First-principles data

Q: What does B3LYP-D4/C-PCM with 12 explicit outer waters give for the [Sc(NO<sub>3</sub>)(H<sub>2</sub>O)<sub>5</sub>]²⁺ complex in water (pentagonal bipyramidal, singlet, ligand bound by 2 O; ligand, in any protonation state: nitrate) (remark: a species may have a lower form)?
A: The mean coordination bond length ⟨Sc–O_lig⟩ is 2.300 Å, the mean Sc–O(aqua) distance is 2.150 Å, the hydrogen-bond number N<sub>HB</sub> (donor: solute, acceptor: outer waters) is 10 and the number of hydrogen bonds donated to the solute by outer-shell water molecules is 2.